r2SCAN gives GaLi<sub>3</sub>N<sub>2</sub> in Ia-3, #206 an EFG V<sub>zz</sub> (Li) of 0.073 ×10²¹ V/m², a Li-site field-gradient asymmetry parameter of 0.54, an abs(C<sub>Q</sub>) for Li of 0.071 MHz, a highest zero-field quadrupole resonance frequency of the Li nuclei of 0.037 MHz, an EFG V<sub>zz</sub> (Ga) of 0.39 ×10²¹ V/m² and a Ga-site field-gradient asymmetry parameter of 0.00.

r2SCAN+rVV10 predicts that In<sub>3</sub>IrF in Cmmm, #65 has an elastic stiffness C44 of 8.1 GPa, an elastic stiffness C55 of 4.7 GPa and an elastic stiffness C66 of 7.0 GPa.